Computed values

gaseous GeHF2Cl, name: chlorodifluorogermane by ωB97M-V//ωB97X-D3(BJ) => Cl 3p component of the MO emptied upon vertical ionization 87 %, H 1s component of the MO emptied upon vertical ionization 7 %, root-mean-square (RMS) radius of the orbital from which the electron is removed in vertical ionization 1.4 Å
gaseous TaCl4(OtBu), name: (tert-butoxo)tetrachlorotantalum by ωB97M-V//ωB97X-D3(BJ) => Cl 3p component of the MO emptied upon vertical ionization 100 %, root-mean-square (RMS) radius of the orbital from which the electron is removed in vertical ionization 2.5 Å
gaseous TiCl3(O2CH), name: trichloro(formato)titanium by ωB97M-V//ωB97X-D3(BJ) => Cl 3p component of the MO emptied upon vertical ionization 99 %, root-mean-square (RMS) radius of the orbital from which the electron is removed in vertical ionization 2.1 Å
gaseous YCl3(NHMe2), name: trichloro(dimethylamine)yttrium by ωB97M-V//ωB97X-D3(BJ) => Cl 3p component of the MO emptied upon vertical ionization 99 %, root-mean-square (RMS) radius of the orbital from which the electron is removed in vertical ionization 2.7 Å
gaseous BCl3(thf), name: trichloro(tetrahydrofuran)boron by ωB97M-V//ωB97X-D3(BJ) => Cl 3p component of the MO emptied upon vertical ionization 100 %, root-mean-square (RMS) radius of the orbital from which the electron is removed in vertical ionization 2.1 Å
gaseous SnCl2(NMe3), name: dichloro(trimethylamine)tin by ωB97M-V//ωB97X-D3(BJ) => Cl 3p component of the MO emptied upon vertical ionization 33 %, Sn 5s component of the MO emptied upon vertical ionization 30 %, Sn 5p component of the MO emptied upon vertical ionization 24 %, N 2p component of the MO emptied upon vertical ionization 7 %, root-mean-square (RMS) radius of the orbital from which the electron is removed in vertical ionization 2.1 Å
gaseous MoO2Cl2(py), name: dichlorodioxo(pyridine)molybdenum by ωB97M-V//ωB97X-D3(BJ) => Cl 3p component of the MO emptied upon vertical ionization 89 %, N 2p component of the MO emptied upon vertical ionization 5 %, root-mean-square (RMS) radius of the orbital from which the electron is removed in vertical ionization 2.2 Å
gaseous CHCl3, name: trichloromethane by ωB97M-V//ωB97X-D3(BJ) => Cl 3p component of the MO emptied upon vertical ionization 100 %, root-mean-square (RMS) radius of the orbital from which the electron is removed in vertical ionization 2.0 Å
gaseous SnCl2(AsH3), name: (arsine)dichlorotin by ωB97M-V//ωB97X-D3(BJ) => Cl 3p component of the MO emptied upon vertical ionization 36 %, Sn 5s component of the MO emptied upon vertical ionization 30 %, Sn 5p component of the MO emptied upon vertical ionization 21 %, As 4p component of the MO emptied upon vertical ionization 7 %, root-mean-square (RMS) radius of the orbital from which the electron is removed in vertical ionization 2.2 Å
gaseous SbCl5, name: antimony pentachloride by ωB97M-V//ωB97X-D3(BJ) => Cl 3p component of the MO emptied upon vertical ionization 100 %, root-mean-square (RMS) radius of the orbital from which the electron is removed in vertical ionization 2.4 Å
gaseous RhF2Cl, name: chlorodifluororhodium by ωB97M-V//ωB97X-D3(BJ) => Cl 3p component of the MO emptied upon vertical ionization 62 %, Rh 4d component of the MO emptied upon vertical ionization 37 %, root-mean-square (RMS) radius of the orbital from which the electron is removed in vertical ionization 1.5 Å
gaseous PtCl3, name: platinum trichloride by ωB97M-V//ωB97X-D3(BJ) => Cl 3p component of the MO emptied upon vertical ionization 56 %, Pt 5d component of the MO emptied upon vertical ionization 44 %, root-mean-square (RMS) radius of the orbital from which the electron is removed in vertical ionization 1.9 Å
gaseous TaF3Cl2, name: dichlorotrifluorotantalum by ωB97M-V//ωB97X-D3(BJ) => Cl 3p component of the MO emptied upon vertical ionization 85 %, F 2p component of the MO emptied upon vertical ionization 13 %, root-mean-square (RMS) radius of the orbital from which the electron is removed in vertical ionization 1.5 Å
gaseous AlCl3(NHMe2), name: trichloro(dimethylamine)aluminium by ωB97M-V//ωB97X-D3(BJ) => Cl 3p component of the MO emptied upon vertical ionization 100 %, root-mean-square (RMS) radius of the orbital from which the electron is removed in vertical ionization 2.3 Å
gaseous IrOCl4, name: tetrachlorooxoiridium by ωB97M-V//ωB97X-D3(BJ) (remark: spin-contaminated; lacks the spin-orbit correction) => Cl 3p component of the MO emptied upon vertical ionization 56 %, Ir 5d component of the MO emptied upon vertical ionization 31 %, O 2p component of the MO emptied upon vertical ionization 12 %, root-mean-square (RMS) radius of the orbital from which the electron is removed in vertical ionization 2.1 Å
gaseous [TaCl5]2, name: tantalum pentachloride dimer by ωB97M-V//ωB97X-D3(BJ) => Cl 3p component of the MO emptied upon vertical ionization 98 %, root-mean-square (RMS) radius of the orbital from which the electron is removed in vertical ionization 2.7 Å
gaseous SnCl3(O2CH), name: trichloro(formato)tin by ωB97M-V//ωB97X-D3(BJ) => Cl 3p component of the MO emptied upon vertical ionization 99 %, root-mean-square (RMS) radius of the orbital from which the electron is removed in vertical ionization 2.0 Å
gaseous WOCl4(PMe3), name: tetrachlorooxo(trimethylphosphine)tungsten by ωB97M-V//ωB97X-D3(BJ) => Cl 3p component of the MO emptied upon vertical ionization 57 %, P 3p component of the MO emptied upon vertical ionization 22 %, C 2p component of the MO emptied upon vertical ionization 5 %, W 5d component of the MO emptied upon vertical ionization 4 %, P 3s component of the MO emptied upon vertical ionization 4 %, root-mean-square (RMS) radius of the orbital from which the electron is removed in vertical ionization 2.3 Å
gaseous PtOCl2, name: dichlorooxoplatinum by ωB97M-V//ωB97X-D3(BJ) (remark: a ground state's spin is unsure; spin-contaminated; lacks the spin-orbit correction) => Cl 3p component of the MO emptied upon vertical ionization 54 %, Pt 5d component of the MO emptied upon vertical ionization 34 %, O 2p component of the MO emptied upon vertical ionization 11 %, root-mean-square (RMS) radius of the orbital from which the electron is removed in vertical ionization 2.0 Å
gaseous TiF3Cl, name: chlorotrifluorotitanium by ωB97M-V//ωB97X-D3(BJ) => Cl 3p component of the MO emptied upon vertical ionization 90 %, F 2p component of the MO emptied upon vertical ionization 5 %, Ti 3d component of the MO emptied upon vertical ionization 5 %, root-mean-square (RMS) radius of the orbital from which the electron is removed in vertical ionization 1.3 Å
gaseous Zr(SiCl3)Cl3, name: trichloro(trichlorosilyl)zirconium by ωB97M-V//ωB97X-D3(BJ) => Cl 3p component of the MO emptied upon vertical ionization 43 %, Zr 4d component of the MO emptied upon vertical ionization 22 %, Si 3p component of the MO emptied upon vertical ionization 16 %, Si 3s component of the MO emptied upon vertical ionization 8 %, Zr 5s component of the MO emptied upon vertical ionization 5 %, share of the vertical-ionization hole orbital not accounted for by the isolated atoms' occupied shells 6 %
gaseous NbF3Cl2, name: dichlorotrifluoroniobium by ωB97M-V//ωB97X-D3(BJ) => Cl 3p component of the MO emptied upon vertical ionization 86 %, F 2p component of the MO emptied upon vertical ionization 12 %, root-mean-square (RMS) radius of the orbital from which the electron is removed in vertical ionization 1.5 Å
gaseous CoCl2(PMe3), name: dichloro(trimethylphosphine)cobalt by ωB97M-V//ωB97X-D3(BJ) (remark: spin-contaminated) => Cl 3p component of the MO emptied upon vertical ionization 32 %, P 3p component of the MO emptied upon vertical ionization 32 %, Co 3d component of the MO emptied upon vertical ionization 18 %, P 3s component of the MO emptied upon vertical ionization 7 %, H 1s component of the MO emptied upon vertical ionization 5 %, C 2p component of the MO emptied upon vertical ionization 4 %
gaseous B(CF3)Cl2, name: dichloro(trifluoromethyl)borane by ωB97M-V//ωB97X-D3(BJ) => Cl 3p component of the MO emptied upon vertical ionization 59 %, F 2p component of the MO emptied upon vertical ionization 20 %, C 2p component of the MO emptied upon vertical ionization 10 %, C 2s component of the MO emptied upon vertical ionization 4 %, root-mean-square (RMS) radius of the orbital from which the electron is removed in vertical ionization 2.0 Å
gaseous GaCl3(NHMe2), name: trichloro(dimethylamine)gallium by ωB97M-V//ωB97X-D3(BJ) => Cl 3p component of the MO emptied upon vertical ionization 100 %, root-mean-square (RMS) radius of the orbital from which the electron is removed in vertical ionization 2.4 Å
gaseous ZnHCl, name: chlorohydridozinc by ωB97M-V//ωB97X-D3(BJ) => Cl 3p component of the MO emptied upon vertical ionization 97 %, root-mean-square (RMS) radius of the orbital from which the electron is removed in vertical ionization 1.2 Å
gaseous BHMeCl, name: chloro(methyl)borane by ωB97M-V//ωB97X-D3(BJ) => Cl 3p component of the MO emptied upon vertical ionization 62 %, H 1s component of the MO emptied upon vertical ionization 15 %, C 2p component of the MO emptied upon vertical ionization 14 %, B 2p component of the MO emptied upon vertical ionization 5 %, root-mean-square (RMS) radius of the orbital from which the electron is removed in vertical ionization 1.7 Å
gaseous TaCl4(OAc), name: (acetato)tetrachlorotantalum by ωB97M-V//ωB97X-D3(BJ) => Cl 3p component of the MO emptied upon vertical ionization 92 %, O 2p component of the MO emptied upon vertical ionization 7 %, root-mean-square (RMS) radius of the orbital from which the electron is removed in vertical ionization 2.2 Å
gaseous PCl2Br, name: bromodichlorophosphine by ωB97M-V//ωB97X-D3(BJ) => Cl 3p component of the MO emptied upon vertical ionization 30 %, Br 4p component of the MO emptied upon vertical ionization 28 %, P 3p component of the MO emptied upon vertical ionization 25 %, P 3s component of the MO emptied upon vertical ionization 16 %, root-mean-square (RMS) radius of the orbital from which the electron is removed in vertical ionization 2.0 Å
gaseous LaCl3(NCMe), name: (acetonitrile)trichlorolanthanum by ωB97M-V//ωB97X-D3(BJ) => Cl 3p component of the MO emptied upon vertical ionization 96 %, root-mean-square (RMS) radius of the orbital from which the electron is removed in vertical ionization 2.7 Å
gaseous TaCl5(OH2), name: aquapentachlorotantalum by ωB97M-V//ωB97X-D3(BJ) => Cl 3p component of the MO emptied upon vertical ionization 100 %, root-mean-square (RMS) radius of the orbital from which the electron is removed in vertical ionization 2.4 Å